HSE06 on r²SCAN geometries run on amorphous InGaZnO4, In atom (neighbours O at 2.13, 2.17, 2.18, 2.25, 2.32 and 2.50 Å; nearest metal Zn at 3.06 Å; 4.35 Å from the defect) at an O vacancy (charge +1; the missing O was bonded to 1 In, 1 Ga and 2 Zn; nearest metals Zn at 1.6 Å, Ga at 1.9 Å, Zn at 2.3 Å, In at 3.0 Å and Ga at 3.2 Å) (remark: a learned potential made the glass; the structure isn't a minimum in HSE06; this form is never the stable one in HSE06) finished: l = 0 component of the spin population in the atom's PAW augmentation sphere = 0.002 electrons, p-projected spin density integrated over the atomic PAW sphere = 0.000 electrons, d-orbital spin population in the atom's PAW sphere = 0.000 electrons